Calculated properties

formula	symmetry	functional	remark	enthalpy of mixing ΔH_mix from the P-6m2 end members ZrRhGa and ZrRhIn [meV/atom]
Zr2Rh2InGa	Amm2	LAK	doubtful: it includes the strain energy of another functional's geometry	25.26